Calculated properties

Q: What does PBE0-D3(BJ) give for the gas-phase reaction CH3 → CH2 + H?
A: The C-H distance to the leaving ligand in the reactant is 1.079 Å, the total Wiberg-Mayer bond order to the leaving ligand is 0.96, the relaxed force constant of the bond that breaks is 578 N/m, the Bader charge on the leaving ligand in the reactant is 0.04 e and the electronic dissociation energy to unrelaxed fragments is 489 kJ/mol.

Q: What does r2SCAN+rVV10 give for a C atom (in C4H11NSi; bonded to 3 H and C; C-C 1.51 Å) of reacted SiH3(NEt2) (split into C4H11NSi (on Al and Ru) and 2 × H (on Ru)) on bare RuAl (110) substrate (coverage 1.00 per nm²) (remark: other products may be lower)?
A: The shortest bond length C-H is 1.09 Å, the longest bond length C-H is 1.13 Å and the height above the adsorbate-free surface's top heavy atom is 3.0 Å.